Computed values

When a random alloy of Mn0.5Co0.5B (Pnma) is calculated with DFT-r2SCAN, the mean nearest neighbour distances (Mn–B) is 2.16 Å and the mean nearest neighbour distances (Co–B) is 2.13 Å.

We ran r2SCAN+U on trirutile Fe2TeO6 and found that its energy of formation is -1.51 eV per atom.

We ran DFT-HSE06 on the (001) surface of monoclinic SrGa2As2 (P2/m) (outermost layer SrGa, subsurface As, from the bulk band edges) and found that its ionization potential is 3.44 eV.

We ran r2SCAN+rVV10 with HSE06 band edges on a S_P center in triclinic AgP15 (P-1) (2i site, fractional coordinates 0.37, 0.55, 0.63, growth regime where this defect forms most readily) (remark: further charges may be stable) and found that its formation energy with Fermi level at valence band top (charge +1) is -0.48 eV, its formation energy with Fermi level at valence band top (charge 0) is 0.70 eV and its formation energy with Fermi level at valence band top (charge -1) is 1.89 eV.

We ran DFT-r2SCAN on the (10-10) surface of hexagonal La3Pd2ZnIn3 (P-62m) (outermost layer La, subsurface Pd) and found that its surface energy is 1.13 J/m².

We ran r2SCAN with HSE06 band edges on a Li_Hg center in wurtzite-stannite Cu2HgSiSe4 (at the allowed chemical potentials that minimize its formation energy) and found that its formation energy with Fermi level in mid gap is 0.12 eV.

We ran DFT-r2SCAN on the (010) surface of M'-YbTaO4 (outermost layer 2 O, subsurface Yb) and found that its tensile surface stress averaged over directions is 1.5 N/m.

When the (31-1) surface of Sr2Ge3O8 (C2/m) (ending in O over O and Ge, from the bulk band edges) is calculated with DFT-HSE06, the electron affinity is 2.65 eV.

When a neutral V_Sc center in hexagonal Sc6FeTe2 (P-62m) (3f position, fractional coordinates 0.39, 0, 0, Sc-rich chemical potential) is calculated with DFT-r2SCAN, the defect formation energy is 1.32 eV.

When a Ti_Zn center in ZnTe (at the allowed chemical potentials that minimize its formation energy) is calculated with r2SCAN+rVV10 with HSE06 band edges, the formation energy with Fermi level in mid gap is 1.10 eV.

We ran r2SCAN+rVV10 with HSE06 band edges on a Sn_Sb center in monoclinic SbAsO4 (P21/m) and found that its emission width at 300 K (electron capture at charge 0) is 0.62 eV.

When an Al_Mg center in rhombohedral ordered MgSe0.5S0.5 (R-3m) (at the allowed chemical potentials that minimize its formation energy) is calculated with r2SCAN with HSE06 band edges, the formation energy with Fermi level in mid gap is 0.21 eV.

We ran r2SCAN with HSE06 band edges on a H_i center in monoclinic K2ZrGe2O7 (C2/c) and found that its transition level above valence band (+1/-1) is 4.31 eV and its transition level below conduction band (+1/-1) is 1.63 eV.

We ran r2SCAN+rVV10 with HSE06 band edges on a N_Te center in tetragonal BaAl2Te4 (P4/nbm) (remark: further charges may be stable) and found that its transition level above valence band (0/-1) is 0.60 eV and its transition level below conduction band (0/-1) is 1.65 eV.

When the (101) surface of orthorhombic BaAl2O4 (P212121) (outermost layer Ba4O4, subsurface O, from the bulk band edges) is calculated with DFT-HSE06, the electron affinity is 0.09 eV.

When the (100) surface of tetragonal Ca5Mg4Rh4 (I4/m) (outermost layer Rh, subsurface Mg) is calculated with DFT-r2SCAN, the work function is 3.50 eV.

When cubic Mg6VO8 (Fm-3m) is calculated with r2SCAN+U, the energy of formation is -2.92 eV per atom.

When a V_Ir center in tetragonal IrTaO4 (I41md) (at the allowed chemical potentials that minimize its formation energy) is calculated with r2SCAN with HSE06 band edges (remark: further charges may be stable; The perfect crystal gains by a distortion that a defect or a carrier set off in another calculation, so it is probably unstable at 0 K, and these numbers are for the undistorted form), the formation energy with Fermi level at valence band top (charge -3) is 2.46 eV.

We ran r2SCAN+rVV10 with HSE06 band edges on La on Ba's site in Ba13Sn8Si6As22 (I-42m) (site 16j at 0.13 0.37 0.58, in the growth that favours it most) (remark: further charges may be stable) and found that its formation energy with Fermi level in mid gap is 0.66 eV.

We ran r2SCAN+rVV10 with HSE06 band edges on a Ge_Cd center in stannite Ag2CdGeSe4 (I-42m) and found that its transition level above valence band (+2/+1) is 0.18 eV, its transition level below conduction band (+2/+1) is 0.69 eV, its transition level above valence band (+1/0) is 0.26 eV and its transition level below conduction band (+1/0) is 0.62 eV.

We ran r2SCAN+rVV10 on the (001) surface of monoclinic C4H4BrCsN2O3 (P21/c) (outermost layer H, subsurface O) and found that its outer atoms move out from slab middle (H) is 0.22 Å.

We ran DFT-HSE06 on a V_Cl center in tetragonal AuCl (I41/amd) and found that its transition level above valence band (+1/0) is 0.05 eV, its transition level below conduction band (+1/0) is 2.10 eV, its transition level above valence band (0/-1) is 1.05 eV and its transition level below conduction band (0/-1) is 1.10 eV.

We ran DFT-r2SCAN on Al and Mn on each other's sites in orthorhombic Mn2Co3Al (Cmmm) (charge: 0) and found that its energy to exchange two nearby atoms is 0.15 eV.

We ran r2SCAN with HSE06 band edges on a V_Rb center in monoclinic RbZn4(BO3)3 (P2/c) (remark: further charges may be stable) and found that its unpaired electrons (charge 0) is 1 and its unpaired electrons (charge -1) is 0.00.